First-principles data

Compound	Case	Functional	Remark	Thermodynamic threshold (T = 0 K) [eV]
gas-phase electron-impact dissociative ionization e + RuHCl → RuCl⁺ + H + 2e	-	B2GP-PLYP-D3(BJ)//ωB97X-D3(BJ)	not checked against measurements; a ground state's spin is unsure	10.47
gas-phase dissociative electron attachment e⁻ + GeCl2(SMe2) → GeCl2⁻ + Me2S	-	ωB97M-V//ωB97X-D3(BJ)	not checked against measurements	-0.64
dissociative electron capture by gaseous GaBr3 to give GaBr2⁻ and atomic bromine	-	r2SCAN-D4//ωB97X-D3(BJ)	not checked against measurements	0.47
gas-phase dissociative ionization e⁻ + GeHMe3 → GeHMe2 + CH3⁺ + 2 e⁻	-	r2SCAN-D4//ωB97X-D3(BJ)	not checked against measurements	13.29
dissociative electron attachment to gas-phase SO2F2 yielding F⁻ and SO2F	-	PBE0-D3(BJ)//ωB97X-D3(BJ)	not checked against measurements	1.15
electron-impact cracking of Ru(C2H4)(CO)2 gas to Ru(CO)2⁺ + C2H4 + 2e⁻	-	PBE0-D3(BJ)//ωB97X-D3(BJ)	not checked against measurements	9.11
gas-phase reaction e + TaOF2 → TaF2 + O⁺ + 2e	-	CCSD(T)//ωB97X-D3(BJ)	not checked against measurements; a ground state's spin is unsure	21.52
the gas-phase dissociative ionization e⁻ + InMe(NMe2) → In(NMe2) + CH3⁺ + 2 e⁻	-	PBE0-D3(BJ)//ωB97X-D3(BJ)	not checked against measurements	10.80
gas-phase dissociative ionization e⁻ + BH2(NHtBu) → BH(NHtBu)⁺ + H + 2 e⁻	-	CCSD(T)//ωB97X-D3(BJ)	not checked against measurements	10.72
ion-pair production in the gas phase (e + PO2Br → PO2⁺ + Br⁻ + e)	-	B2GP-PLYP-D3(BJ)//ωB97X-D3(BJ)	not checked against measurements	10.24
the gas-phase dissociative electron attachment e⁻ + Pd(allyl)(OH) → Pd(allyl)⁻ (rearranged) + OH	-	ωB97M-V//ωB97X-D3(BJ)	not checked against measurements	2.43
the gas-phase dissociative ionization e⁻ + Mo(C6H6)(CO) → Mo(C6H6)⁺ + CO + 2 e⁻	-	r2SCAN-D4//ωB97X-D3(BJ)	not checked against measurements	8.24
ion-pair production in the gas phase (e + SOF → SO⁺ + F⁻ + e)	-	r2SCAN-D4//ωB97X-D3(BJ)	not checked against measurements	10.97
the gas-phase dissociative electron attachment e⁻ + Mo(NMe2)2 → Mo(NMe2) + NMe2⁻	-	r2SCAN-D4//ωB97X-D3(BJ)	not checked against measurements	2.62
gas-phase dissociative ionization e⁻ + Rh(hfac)(cod) → Rh(cod)⁺ + hfac + 2 e⁻	cod: 1,5-cyclooctadiene, hfac: hexafluoroacetylacetonato	PBE0-D3(BJ)//ωB97X-D3(BJ)	not checked against measurements	10.57
dissociative electron capture by gaseous InCl2Br to give InClBr⁻ and atomic chlorine	-	CCSD(T)//ωB97X-D3(BJ)	not checked against measurements	0.30
dissociative electron attachment to gas-phase WO2(OH)2 forming OH⁻ and WO2(OH)	-	r2SCAN-D4//ωB97X-D3(BJ)	not checked against measurements	3.53
the gas-phase dissociative ionization e⁻ + SnF2(OH)2 → SnF2(OH) + OH⁺ + 2 e⁻	-	ωB97M-V//ωB97X-D3(BJ)	not checked against measurements	16.63
dissociative electron capture by gaseous CI4 to give CI3⁻ and atomic iodine	-	PBE0-D3(BJ)//ωB97X-D3(BJ)	not checked against measurements	-0.82
electron-induced ionization and fragmentation of an isolated Co(O2CH) molecule into atomic cobalt and a rearranged O2CH⁺ ion (2 outgoing electrons)	-	B2GP-PLYP-D3(BJ)//ωB97X-D3(BJ)	not checked against measurements; spin-contaminated; an electronic state is unsure	10.88
Se⁺ + Br⁻ ion-pair channel in gas-phase electron–SeBr collisions	-	ωB97M-V//ωB97X-D3(BJ)	not checked against measurements	8.72
gas-phase DEA channel Co(C2H4) + e⁻ → Co⁻ + C2H4	-	PBE0-D3(BJ)//ωB97X-D3(BJ)	not checked against measurements; a ground state's spin is unsure	-0.09
ion-pair production in the gas phase (e + GeF3 → GeF2⁺ + F⁻ + e)	-	r2SCAN-D4//ωB97X-D3(BJ)	not checked against measurements	11.14
gas-phase electron-impact dissociative ionization e + PH3 → PH2⁺ + H + 2e	-	PBE0-D3(BJ)//ωB97X-D3(BJ)	not checked against measurements	13.35
gas-phase dissociative ionization e⁻ + GeMe3(tBu) → GeMe3⁺ + tBu + 2 e⁻	-	r2SCAN-D4//ωB97X-D3(BJ)	not checked against measurements	9.09
OH⁺ + LaI2 + 2e⁻ fragmentation channel of gas-phase LaI2(OH) under electron impact	-	CCSD(T)//ωB97X-D3(BJ)	not checked against measurements	18.53
SH⁺ + Si(SH)2 + 2e⁻ fragmentation channel of gas-phase Si(SH)3 under electron impact	-	CCSD(T)//ωB97X-D3(BJ)	not checked against measurements	12.22
gas-phase reaction e + ReO2Cl3 → ReOCl3 + O⁺ + 2e	-	ωB97M-V//ωB97X-D3(BJ)	not checked against measurements	17.99
the gas-phase dissociative electron attachment e⁻ + HOBr → BrO + H⁻	-	CCSD(T)//ωB97X-D3(BJ)	not checked against measurements	3.41
the gas-phase dissociative ionization e⁻ + W(OMe)3 → W(OMe)2⁺ + OCH3 + 2 e⁻	-	PBE0-D3(BJ)//ωB97X-D3(BJ)	not checked against measurements	9.90
the gas-phase dissociative ionization e⁻ + SiCl2(NiPr2) → SiCl2⁺ + NiPr2 + 2 e⁻	-	ωB97M-V//ωB97X-D3(BJ)	not checked against measurements	11.67
dissociative electron attachment to gas-phase SiFBr yielding F⁻ and SiBr	-	PBE0-D3(BJ)//ωB97X-D3(BJ)	not checked against measurements	2.83